DFT results

At the r²SCAN level, a layer stack of Si4O5N2 on the (001) surface of silicon (interface 2) (remark: one small model of the interface; the same calculation in HSE06 missed its lab check) shows a valence band offset (VBM of Si less that of amorphous Si4O5N2) of 1.81 eV and a conduction band offset (CBM of amorphous Si4O5N2 less that of Si) of 2.47 eV.
At the PBEsol ΔSCF on r2SCAN+rVV10 geometries level, a C atom (bonded to 3 H and C; 1.8 Å above the adsorbate-free surface's top heavy atom) of intact adsorbed Hf(MeCp)2Me(OMe) on dehydrated a-SiO2 surface carrying free OH groups (1.4 per nm²) alongside strained, exposed Si atoms (coverage 0.69 per nm²) (remark: its lab check passed, but had no case like this; one small patch, and a learned potential made the glass; the surface is metastable, as it has a lower form) shows a core-level C 1s binding energy (from the vacuum level of the adsorbate-free surface, calibrated to one measured line) of 290.41 eV.
According to DFT-LDA, Ca-substituted perovskite SrTiO3 (4 Ca on Sr sites per 8 formula units) (one quasi-random cell, (001) film at +2% biaxial strain, space group Pm, pseudocubic axes a ≤ b) (remark: the same calculation in r2SCAN+rVV10 missed its lab check; the perovskite cell's tilts and polarity may come from its cation order; for one orientation of the dopants; the cell is polar, so this may be a frozen ferroelectric's response; r2SCAN+rVV10 missed a lab check of how strain shifts anatase's soft mode; omits the quantum motion that keeps real SrTiO3 non-polar) has a soft-mode frequency along a of 126 cm-1, a soft-mode frequency along b of 66 cm-1, a soft-mode frequency along c of 103 cm-1, a soft-mode share of the ionic permittivity along a of 0.14, a soft-mode share of the ionic permittivity along b of 0.52 and a soft-mode share of the ionic permittivity along c of 0.22.
At the B2GP-PLYP-D3(BJ)//ωB97X-D3(BJ) level, gaseous MoOF3 (name: trifluorooxomolybdenum) (remark: not checked against measurements) shows a vertical ionization energy of 9.46 eV, an adiabatic ionization energy of 8.94 eV, a vertical electron affinity of 1.26 eV, an adiabatic electron affinity of 2.20 eV and an anion vertical detachment energy of 2.89 eV.
At the r2SCAN with HSE06 band edges level, a P dopant on a Zn site in inverse spinel SnZn2O4 in No. 91 (on the 4c site with 4 O neighbours at a mean 1.99 Å, in the growth that favours it most, with chemical potentials relative to the elements of -1.92 eV for P and -0.48 eV for Zn) (remark: an unsure finite-size correction; not checked against measurements) shows a formation energy with Fermi level at valence band top (charge +3) of -5.96 eV and a formation energy with Fermi level in mid gap of -1.05 eV.
According to RPBE ΔSCF on r2SCAN+rVV10 geometries, a surface Cu atom (bonded to 9 Cu, and to Al of the adsorbate; level with the adsorbate-free surface's top heavy atom; one of 2 alike) beside intact adsorbed AlMe3 on clean (111) surface of copper (coverage 1.14 per nm²) (remark: its lab check passed, but had no case like this) has a core-level Cu 2p3/2 binding energy (from the Fermi level, calibrated to one measured line) of 932.74 eV and a core-level Cu 2p3/2 binding-energy shift (relative to the substrate's own line) of -0.07 eV.
At the HSE06 on r2SCAN geometries level, an In atom (bonded to 4 O; 2.65 Å from the defect) at an O vacancy (charge 0; the missing O was bonded to 3 In; nearest metals In at 1.7 Å, In at 2.0 Å, In at 2.6 Å, In at 3.8 Å and In at 3.8 Å) in a-In2O3 (remark: such values missed their lab check, which had only other elements; a learned potential made the glass; it may ionize in a larger cell) shows a quadrupole coupling C_Q of ¹¹⁵In of 421 MHz.
According to rev-vdW-DF2 with HSE06 band edges, Zn on Y's site in rhombohedral YOF in R-3m (with the pure elements as reservoirs) (remark: not checked against measurements) has a formation energy with Fermi level in mid gap of 6.52 eV and a most stable charge with Fermi level in mid gap of -1 e.
According to DD-PBE0 on HSE06 geometries, a Pt dopant on a Zn site in B4 ZnO (charge +1, spin 1/2, about Cs symmetry, nucleus: Zn with 4 O at 1.96 to 1.97 Å, 3.51 Å from the atom with the most spin, mean of 2 alike) (remark: the isotropic part lacks core polarization) has an isotropic ⁶⁷Zn hyperfine coupling a of -1.10 MHz and an axial ⁶⁷Zn hyperfine coupling b (A∥ = a + 2b) of 0.70 MHz.
According to r²SCAN, the Ti-terminated C49 TiSi2(010) / 4 atomic planes of hcp Ru(0001) / Ti-terminated C49 TiSi2(010) junction (listed from the bottom up, matched at 6:12:6 surface cells, strained by up to 2.4%, each crystal's close-packed rows turned from the last one's by 13° then 13°) (remark: an idealized interface) has a net Bader charge per area of the lower TiSi2 of 3.9 e/nm², a net Bader charge per area of the Ru of -7.8 e/nm² and a net Bader charge per area of the upper TiSi2 of 3.9 e/nm².
At the r²SCAN level, an In atom (bonded to 5 O; 3.92 Å from the defect) at an O vacancy holding one H (charge -1; as H on metal; the missing O was bonded to 3 In; nearest metals In at 2.1 Å, In at 2.1 Å, In at 2.2 Å, Ga at 3.3 Å and In at 3.3 Å) in a-In–Ga–Zn–O with cation ratio In:Ga:Zn = 2:1:2 (remark: such values missed their lab check, which had only other elements; a learned potential made the glass; metals trap two of the electrons, and in HSE06 such forms are almost never as stable as charge +1) shows a quadrupole coupling C_Q of ¹¹⁵In of 346 MHz and a field-gradient asymmetry η of 0.55.
At the r2SCAN+rVV10 level, Al(NMe2)3 adsorbed on Si0.5Ge0.5(100)-(2×1), with one H on each dimer atom (coverage 0.82 per nm², intact) (remark: one random arrangement of the alloy; at best metastable, as a reacted form is lower in r2SCAN+rVV10) shows a net Bader charge on the adsorbate of 0.03 e and a vacuum level shift on adsorption of -0.08 eV.
According to RPBE//rev-vdW-DF2, cyclo[C(CHCH)CHCHCHCH] adsorbed on Ru(0001) (remark: the same calculation in rev-vdW-DF2 missed its lab check) has a formation energy (against CH4(g) and H2(g)) of 7.96 eV.
According to RPBE-D3//r2SCAN+rVV10, NH2 on hydroxylated monoclinic ZrO2(-111) with 4.5 bridging OH per nm² (coverage 0.75 per nm², intact) (remark: not checked against measurements) has an adsorption energy (negative if bound) of -0.94 eV.
According to ωB97M-V/SMD//B3LYP-D4, the first transition state for cleavage of the Si–O bond in the SiO2 cluster model Si(OH)3-OSiF3 by OH⁻ in aqueous solution (3 further explicit waters, etchant at 1 mol/L, associative path; at this point: Si-O forms and 2 H transfers) has a Si-O Wiberg bond order (bond to the leaving group) of 0.54, an intrinsic atomic orbital charge on the central Si of 1.88 e, an intrinsic atomic orbital charge on the leaving O of -1.03 e and a Si-O Wiberg bond order (forming bond) of 0.28.
According to r²SCAN, P replacing Mo at the coincidence heterointerface of the tetragonal polymorph of MoSi2, (110) face, and the Ta-terminated (0001) face of WC-prototype TaN (one solute atom per 0.71 nm², matched at 4:9 surface cells, rotated by 0.1°, TaN strained by 2.8% and 2.5%) (remark: not checked against measurements; an idealized interface, with no sites tried inside the TaN; the host has moments that may be an artifact; the conductor would break within itself first) has a free-surface segregation energy from a substitutional site in bulk MoSi2 (negative if bound) (solute on the MoSi2 fracture surface) of -4.48 eV.
According to r2SCAN-D4//ωB97X-D3(BJ), the gas-phase reaction Al(CH3)3 + Si(O)(OSiH3)2 → Al(OSi(CH3)(OSiH3)2)(CH3)2 (second reactant: a molecular model of a silanone, which is an Si=O; surface modeled: silica) (remark: not checked against measurements; the new group bends back onto the metal, which a surface may not allow) has a reaction enthalpy at 298 K of -371.4 kJ/mol.
At the PBEsol ΔSCF on r2SCAN+rVV10 geometries level, a Ni atom (bonded to 4 C) of gaseous tetracarbonylnickel (Ni(CO)4) (isolated molecule) (remark: its lab check passed, but lacked some of these elements; its calibration, in a metal, may not carry over; less sure for a transition metal in a compound) shows a core-level Ni 2p3/2 binding energy (from the vacuum level, calibrated to one measured line) of 861.77 eV.
At the B2GP-PLYP-D3(BJ)//ωB97X-D3(BJ) level, the gas-phase dissociation AsH(NMe2) → AsH + NMe2 (remark: not checked against measurements) shows a bond dissociation energy at 0 K of 2.38 eV.
At the optB88-vdW//rev-vdW-DF2 level, SiClF* → SiF* + Cl* on the Si-terminated C54-TiSi2(111) surface (remark: the same calculation in rev-vdW-DF2 missed its lab check; the saddle has no imaginary mode on a rigid slab; the surface itself rearranges) shows an activation barrier from the adsorbed reactant of 0.55 eV.
According to GGA-PBEsol, polar orthorhombic HfO2 (space group 29) with cation-site Al at 18.8% and compensating O vacancies on 4.69% of the O sublattice (stress-free, one quasi-random Hf26Al6O61 cell) (remark: not checked against measurements; the polar phase is strongly distorted) has a mean optical permittivity of 4.79.
At the LDA on r2SCAN geometries level, the (0001) intrinsic stacking fault with ...ABABCBCB... stacking in hexagonal GaN in No. 186 (with 10×10²⁰ free electrons per cm³) (remark: not checked against measurements) shows a fault energy of 10.9 mJ/m².
According to HSE06 (partly with r2SCAN force constants) + T-matrix and Boltzmann transport, an interstitial H atom in wurtzite InN in No. 186 (charge +1, no free-carrier scattering, 1e20 defects/cm³, averaged over directions) (remark: the same calculation in r2SCAN missed its lab check on dopants that give free carriers; the defect's scattering is probably a little low; from a small supercell, whose images affect the defect strongly; rough, as an atom is too loosely held to be harmonic) has a reduction of the lattice thermal conductivity at 300 K of 48 % and an added thermal resistivity at 300 K of 7.0 m K/kW.
At the GGA-PBEsol level, Cu_3 on tetragonal W2N (β-Mo2N type), clean (001) surface (lowest flat-lying form) (remark: the surface is metastable, as it has a lower form) shows a shortest Cu-Cu distance within the cluster of 2.50 Å, a shortest distance to a surface N atom of 2.09 Å, a net Bader charge on the cluster of -0.54 e, a net Hirshfeld spin moment on the cluster of 0.0 μB and an adhesion energy against the free cluster frozen in this shape (positive if bound) of 8.04 eV.